Task: estimate the DFT-PBEsol result for the band of the bend of OH bonded to Hf and Si (one mode per cell) at the reacting site before the step O-HfCl3* + H → O-HfCl2* + HCl (earlier: HfCl4 binds at O-H and loses Cl as HCl) on alpha-cristobalite SiO2 (101) surface carrying 4.9 × 10¹⁴ single silanols/cm² (1.6 nm² cell) (remark: such values missed their lab check in r2SCAN+rVV10).
Answer: harmonic normal-mode frequency 1152 cm-1

Task: estimate the harmonic transition-state theory on optB88-vdW//rev-vdW-DF2 result for the reaction Al(N(CH3)2)2(acac)* → Al(N(CH3)2)2* + acac* on Al-terminated Ni2Al3(10-11) (acac: acetylacetonate) (remark: the same calculation in rev-vdW-DF2 missed its lab check on barriers; the saddle has no imaginary mode on a rigid slab).
Answer: base-10 logarithm of the forward reaction rate constant in s⁻¹ at 200 °C 3.4, base-10 logarithm of the forward reaction rate constant in s⁻¹ at 300 °C 5.1, base-10 logarithm of the forward reaction rate constant in s⁻¹ at 400 °C 6.4, lg(k_rev/s⁻¹) at 300 °C, site-normalised, unit coverages 6.8 and reactive sticking coefficient at 300 °C (log10) 0.0

Task: estimate the transition-state theory on r²SCAN+rVV10 result for the reaction Hf-O + H2 → Hf-H + H-O of one molecule with one Hf-O bond in amorphous Hf2Si2O5N2 (at one 2.33 Å bond picked as typical, with the attacked Hf bonded to 5 O and 2 N, and the leaving O to 1 Si and 2 Hf at angles of 87° and 108° to the bond) (remark: not checked against measurements; a learned potential made the glass; the search is unsure in glasses with a metal; includes the molecule's move from another atom, where it may react more easily; the attacked bond doesn't fully break; no tunnelling or back reaction).
Answer: lg k at 400 °C (rate constant k in s⁻¹, reactant molecule already beside the bond) 3.0 and lg k at 900 °C (rate constant k in s⁻¹, reactant molecule already beside the bond) 7.1

Q: What does HISS give for a near-interface O vacancy complexed with 2 H atoms at o-HfO2(100)/a-SiO2 (0.3 Å into the orthorhombic HfO2 from interface 1) (remark: one site in one model; the same calculation in HSE06 missed its lab check)?
A: The defect charge transition energy (+2/0) above the valence band edge of orthorhombic HfO2 is 4.46 eV.

Q: What does HSE06 ΔSCF on r²SCAN+rVV10 geometries give for an N atom (bonded to H and 2 C, and to Ti of the surface) of intact adsorbed HNMe2 on bare anatase TiO2(101) (coverage 0.86 per nm²)?
A: The N 1s binding energy (referenced to the vacuum level of the adsorbate-free surface, calibrated to one measured line) is 405.53 eV.

Q: What does binary-encounter-Bethe (BEB) theory on Hartree-Fock orbitals with an ωB97M-V threshold give for gaseous ZrMe(OMe) (name: methoxo(methyl)zirconium) (remark: not checked against measurements; a ground state's spin is unsure)?
A: The 8 eV total electron ionisation (EI) cross-section is 0.751 Å², the 10 eV total electron ionisation (EI) cross-section is 1.61 Å² and the 12 eV total electron ionisation (EI) cross-section is 2.54 Å².

Task: estimate the DFT-r2SCAN result for Re diffusion by exchange with a vacancy in Mo3Si (Pm-3n, no. 223) (on Mo's site, paired with a vacancy of Mo) (remark: this method missed its lab check).
Answer: Ea for diffusion at constant cv 2.95 eV

Q: What does HISS give for an O dangling bond (backed by one Si) with added H near the interface of amorphous SiO2 on monolayer MoS2 (2.4 Å into the amorphous SiO2 from interface 2) (remark: one site in one model; a lower structure may be missing; the same calculation in HSE06 missed its lab check)?
A: The passivation energy with atoms taken from or released to H2 molecules, EF at mid-gap of 1L MoS2 (negative exothermic) is -2.90 eV.

Q: What does G0W0@ωB97X-D3(BJ)//ωB97X-D3(BJ) give for gaseous MoCl5(NiPr2) (name: pentachloro(diisopropylamido)molybdenum) (remark: not checked against measurements; spin-contaminated)?
A: The negative of the energy of occupied level 1 relative to vacuum, counted from the highest, degenerate levels grouped is 9.0 eV, the negative of the energy of occupied level 2 relative to vacuum, counted from the highest, degenerate levels grouped is 10.2 eV, the negative of the energy of occupied level 3 relative to vacuum, counted from the highest, degenerate levels grouped is 10.4 eV, the negative of the energy of occupied level 4 relative to vacuum, counted from the highest, degenerate levels grouped is 10.4 eV, the negative of the energy of occupied level 5 relative to vacuum, counted from the highest, degenerate levels grouped is 10.8 eV and the negative of the energy of occupied level 6 relative to vacuum, counted from the highest, degenerate levels grouped is 10.8 eV.

Q: What does harmonic transition-state theory on r²SCAN+rVV10//rev-vdW-DF2 give for the dissociation of adsorbed AlI3 into adsorbed AlI2 and I on Al/Rh-terminated RhAl(110) with 5.9 preadsorbed Cl atoms per nm² (1.01 nm² cell) (remark: the same calculation in rev-vdW-DF2 missed its lab check on clean surfaces' barriers; an adsorbate has partly split; a ligand has nearly left the adsorbed molecule; the saddle has no imaginary mode on a rigid slab; may be too fast, as any rise to the separated fragments isn't counted)?
A: The base-10 logarithm of the forward reaction rate constant in s⁻¹ at 200 °C is 6.6, the base-10 logarithm of the forward reaction rate constant in s⁻¹ at 300 °C is 7.6 and the base-10 logarithm of the forward reaction rate constant in s⁻¹ at 400 °C is 8.3.

Q: What does DFT-r2SCAN give for a pair made of a H interstitial defect and a S substitutional on As in ZB GaAs (net spin 0 μB at charge +2 and 1 μB at charge +1, in a metastable form at charge +2) (remark: one charge is never the lowest (negative U); the pair isn't bound at some charges; this method missed its lab check)?
A: The (2+/+) level relative to the valence band maximum is 0.27 eV and the (2+/+) level's depth below the conduction band minimum is 0.69 eV.

Task: estimate the r²SCAN on r²SCAN+rVV10 geometries result for an O atom (bonded to 2 O) of intact adsorbed O3 on bare monoclinic-phase HfO2 (001) substrate (coverage 0.95 per nm²) (remark: the surface is metastable, as it has a lower form; at best metastable, as a reacted form is lower; a bond of the surface opens).
Answer: atoms-in-molecules (AIM) charge on O in the ground state 0.02 e

Task: estimate the DFT-HSE06 result for a Cr interstitial defect in zinc-blende SiGe (F-43m, no. 216) (an ordered alloy, charge +1, spin 5/2, about Td symmetry, nucleus: Ge with 4 Si at 2.40 to 2.46 Å and 1 Cr at 2.82 Å, 2.82 Å from the atom with the most spin, mean of 6 alike) (remark: the isotropic part lacks core polarization).
Answer: smallest-magnitude principal value of the ⁷³Ge hyperfine tensor 0.20 MHz, intermediate-magnitude principal value of the ⁷³Ge hyperfine tensor -0.31 MHz and principal component of A(⁷³Ge) with the largest absolute value -2.00 MHz

Task: estimate the rev-vdW-DF2 result for the reaction Ta(CH3O)4(NH)* → Ta(CH3O)4N* + H* on N-terminated ε-TaN(10-11).
Answer: N-H separation at the saddle point for the dissociating bond 1.44 Å, TS imaginary mode frequency with a frozen slab (absolute value) 1382 cm-1, Bader charge on the adsorbate in the transition state (net) -1.22 e and zero-point energy correction to the forward activation energy -0.17 eV

Task: estimate the HSE06 on r²SCAN geometries result for a Zn atom (bonded to 4 O; 2.86 Å from the defect) at an O vacancy holding two H (charge +2; as one H on metal and a hydroxyl; the missing O was bonded to 4 In; nearest metals In at 2.2 Å, In at 2.2 Å, In at 2.5 Å, Zn at 3.0 Å and In at 3.1 Å) in non-crystalline In–Ga–Zn oxide with [In]:[Ga]:[Zn] = 2:1:3 (remark: such values missed their lab check; a learned potential made the glass; includes a lasting rearrangement of the glass).
Answer: ⁶⁷Zn quadrupole coupling constant (C_Q) 24.3 MHz

Task: estimate the DFT-HSE06 result for a Nb substitutional on Zr in monoclinic ZrO2 (charge 0, spin 1/2, about C1 symmetry, nucleus: O with 1 Nb at 2.00 Å and 2 Zr at 2.10 to 2.15 Å, 2.0 Å from the atom with the most spin) (remark: the sign means little, as η is near 1).
Answer: ¹⁷O quadrupole coupling constant 1.47 MHz and η_EFG 0.94

Q: What does HSE06 on r²SCAN geometries give for an H that isn't a hydroxyl's at an O vacancy holding one H (charge 0; with one electron trapped on metals) in non-crystalline In–Ga–Zn oxide with [In]:[Ga]:[Zn] = 5:1:3 (remark: not checked against measurements; a learned potential made the glass; such forms are almost never the stable ones; most sites may ionize in a larger cell; some sites aren't minima in HSE06; some sites ionize in HSE06)?
A: The mean ¹H Fermi contact hyperfine coupling across 5 sites is 49 MHz, the lowest of 5 site values of the isotropic ¹H hyperfine parameter is 10 MHz, the highest ¹H isotropic hyperfine coupling A_iso among 5 sites is 79 MHz and the standard deviation (1σ) of the ¹H isotropic hyperfine coupling constant over 5 sites is 31 MHz.

Task: estimate the LAK on r²SCAN geometries result for Si-site-doped SiGe (F-43m) with 7.3×10²⁰ Zn atoms per cm³ (3.12% of that sublattice) (ordered alloy, periodic array of neutral dopants, at the undoped r2SCAN lattice, no spin-orbit coupling) (remark: not checked against measurements).
Answer: energy of the L valley above the CBM (undoped) 0.451 eV and change in L-valley energy upon doping, measured from the conduction band edge 0.012 eV

Task: estimate the DFT-r2SCAN result for an O atom (bonded to 3 In and 1 Zn; 3.09 Å from the defect) at an O vacancy holding one H (charge +1; as H on metal; the missing O was bonded to 2 In and 1 Zn; nearest metals Zn at 1.9 Å, In at 2.2 Å, In at 2.6 Å, Zn at 2.7 Å and In at 3.3 Å) in non-crystalline In-Zn oxide of metal composition In:Zn = 5:1 (remark: such values missed their lab check; a learned potential made the glass; includes a lasting rearrangement of the glass).
Answer: ¹⁷O NMR quadrupolar coupling parameter C_Q 3.87 MHz and quadrupolar asymmetry 0.33

Q: What does ωB97X-D3(BJ) give for the pre-reactive complex in the gas-phase reaction of SnCl4 with HN(CH3)2 forming Sn(N(CH3)2)Cl3 and HCl (singlet)?
A: The H–Cl separation for the bond created by the reaction is 3.00 Å and the MBO of the H–Cl bond that forms in the reaction is 0.00.

Q: What does RPBE on PBEsol geometries give for Ar on W's site at the 1/2⟨111⟩ edge dislocation in W (Im-3m, no. 229) (Burgers vector 1/2⟨111⟩, line along ⟨112⟩, glide plane (110), one defect per 7.7 Å of line) (remark: the same calculation in r2SCAN missed its lab check)?
A: The binding energy to the dislocation (positive = attractive) is 2.92 eV.

Q: What does optB88-vdW on rev-vdW-DF2 geometries give for an ordered monolayer of the thiol C12H23F3S (R-SH → RS* + ½ H2, R = 12,12,12-trifluorododecyl) on pristine Pt(111) (remark: this kind of calculation missed its lab check)?
A: The energetically most favorable coverage on a per-molecule basis (out of 3.75, 4.28 and 5) is 3.75 molecules/nm².

Q: What does r²SCAN+rVV10 give for a Cl atom (bonded to Mo, and to 2 Cu of the surface) of intact adsorbed MoO2Cl2 on pristine Cu(100) (coverage 0.99 per nm²) (remark: at best metastable, as a reacted form is lower)?
A: The d(Cl–Mo) is 2.64 Å, the closest Cl–Cu contact distance to the surface is 2.33 Å, the length of the longest bond from chlorine to surface copper is 2.48 Å and the height h above the top non-H atom of the adsorbate-free slab is 2.1 Å.

Task: estimate the r²SCAN ΔSCF result for an O atom (bonded to 4 Hf at 2.02 to 2.56 Å; 3.6 Å from the defect's centre; 3.3 Å into the amorphous HfO2 from the electrode's outer plane) at an O vacancy (3.8 Å into the amorphous HfO2 from the electrode's outer plane) in a stack of Ti3AlC(001)–amorphous HfO2–Ti3AlC(001) junction (remark: atoms' shifts narrowly missed their lab check; one small model of the interface; the stack's own moments are left out).
Answer: change in the same atom's O 1s binding energy on introducing the defect -0.10 eV